Calculated properties

InSbF<sub>6</sub> in C2/m by r2SCAN (remark: doubtful) → m<sub>e</sub>* 0.59 m_0
WPtNi2Al4 in R3m, +2.25% uniaxial strain along [11-20], other dimensions held by PET-OMAD-S (machine-learned potential) → strain energy per atom 5.498 meV per atom, uniaxial normal stress (compression negative) 5.692 GPa
GeSnSTe in P21/m by PBEsol → calculated density 5.902 g/cm^3, average nearest-neighbor distance ⟨d<sub>NN</sub>⟩ 2.725 Å, unit-cell parameter a 6.937 Å, unit-cell parameter b 4.108 Å, c-axis length 7.375 Å, conventional-cell β 110.0 degrees
Pb<sub>5</sub>CdSe<sub>6</sub> in C2/m by HSE06 → computed band gap 1.21 eV
TiNiZn<sub>5</sub> in P4/mmm, (001) biaxial strain, ε = +1.6% by SevenNet-l3i5 (machine-learned potential) → atomic volume 15.4 Å3/atom
Ag<sub>2</sub>Al in Cmcm by r²SCAN+SOC → atomic volume 16.4 Å3/atom
CaMgHg<sub>2</sub>Zn<sub>3</sub>S<sub>7</sub> in Cm, under 1 GPa by r2SCAN → atomic volume 22.8 Å3/atom
Ca<sub>3</sub>Mg<sub>6</sub>BiSb<sub>2</sub>As<sub>3</sub> in P31m by HSE06 → computed band gap 1.49 eV
CuCdGaS3 in Cc, P1 order with 71% unlike pairs by AM05 → m<sub>e</sub>* 0.12 m_0
ZrNbGa in I4/mmm, +1% strain applied along the [110] axis by r2SCAN → unit-cell parameter a 3.872 Å, c-axis length 15.19 Å, calculated density 7.404 g/cm^3, average nearest-neighbor distance ⟨d<sub>NN</sub>⟩ 2.775 Å, shortest Nb nearest-neighbour distance 2.723 Å, longest Nb–X distance (X = first-shell neighbor) 2.814 Å
ZrWS<sub>4</sub> in P2/m by vdW-DF3-opt1 → average DOS within approximately ±0.2 eV of the Fermi level 0.521 states/eV per atom
Ag<sub>3</sub>LaGa<sub>2</sub>O<sub>6</sub> in C2/m by PBEsol → atomic volume 13.8 Å3/atom
In<sub>2</sub>NbVO<sub>8</sub> in P2, lattice parameters set to In<sub>2</sub>TaNbO<sub>8</sub> values by HSE06 → computed band gap 3.34 eV
Ir<sub>4</sub>Rh<sub>2</sub>NiAl<sub>7</sub> in C2/m by r2SCAN → E<sub>f</sub> -1.01 eV/atom
NiAl<sub>3</sub> (nickel trialuminide) in Pmmm by SCAN → average DOS within approximately ±0.2 eV of the Fermi level 0.358 states/eV per atom, average electron speed at the Fermi level 8.209 10⁵ m/s
PbMg7S6Se2 in P3m1 by r2SCAN → computed band gap 1.80 eV